Formula; Symmetry; System; Functional; Remark; Cell volume per atom [Å³/atom]
In2Cu2Au2NiCo; Pmmm, orthorhombic; 2/2 SL; DFT-r2SCAN; not the ground state; 15
InGaAl2Sb2As2; P2; 1 + 1 superlattice; PET-OMAD-S (machine-learned potential); -; 22